Computed values

Crystal, Case, Method, Remark, Result
ZrSe2 monolayer on a polar single-layer CuBiP2Se6 substrate, "(√3×√3)R30° on (1×1), polar layer strained to fit, with ZrSe2 on its Cu-bearing face and its dipole pointing toward that face", r²SCAN+rVV10, not checked against measurements, valence band maximum of ZrSe2 relative to that of the polar layer -0.209 eV; valence-band maximum (VBM) energy of ZrSe2 aligned to the vacuum beneath the polar layer -6.200 eV; CBO (ZrSe2 CBM minus polar-layer CBM) -1.013 eV; ZrSe2 CBM referenced to the vacuum level on the polar-layer side -5.352 eV
1L-SnSe2 on polar 1L-Al2Se3 (α-In2Se3 type), "(1×1)/(1×1) heterostructure, polar layer lattice-matched by strain and polarized away from the SnSe2 on its six-coordinate side", r²SCAN+rVV10, not checked against measurements, valence band maximum of SnSe2 relative to that of the polar layer 0.713 eV; valence-band maximum (VBM) energy of SnSe2 aligned to the vacuum beneath the polar layer -4.402 eV; CBO (SnSe2 CBM minus polar-layer CBM) -0.310 eV; SnSe2 CBM referenced to the vacuum level on the polar-layer side -3.284 eV
1L-GaSe on polar 1L-Al2Se3 (α-In2Se3 type), "(1×1)/(1×1) heterostructure, polar layer lattice-matched by strain and polarized away from the GaSe on its six-coordinate side", rev-vdW-DF2 with spin-orbit coupling, not checked against measurements, valence band maximum of GaSe relative to that of the polar layer 0.770 eV; valence-band maximum (VBM) energy of GaSe aligned to the vacuum beneath the polar layer -4.151 eV; CBO (GaSe CBM minus polar-layer CBM) 0.854 eV; GaSe CBM referenced to the vacuum level on the polar-layer side -2.409 eV
HfS2 monolayer on a polar single-layer CuInP2Se6 substrate, "√3×√3 HfS2 on the Cu-free side of the 1×1 polar layer, rotated 30°, polar layer strained to match and polarized away from the interface", HSE06 on r²SCAN+rVV10 geometries, not checked against measurements, valence band maximum of HfS2 relative to that of the polar layer -0.783 eV; valence-band maximum (VBM) energy of HfS2 aligned to the vacuum beneath the polar layer -6.634 eV; CBO (HfS2 CBM minus polar-layer CBM) -0.841 eV; HfS2 CBM referenced to the vacuum level on the polar-layer side -4.543 eV
monolayer H-WTe2 on a polar α-In2Se3-type Ga2S3 monolayer, "1×1 on 1×1 cells, the polar layer strained to fit, the polar layer's dipole towards H-WTe2, which lies on its fourfold side", rev-vdW-DF2, not checked against measurements, valence band offset (H-WTe2's edge minus the polar layer's) 0.393 eV; valence band edge of H-WTe2 relative to the vacuum below the polar layer -6.398 eV; conduction band offset (H-WTe2's edge minus the polar layer's) -0.085 eV; conduction band edge of H-WTe2 relative to the vacuum below the polar layer -5.256 eV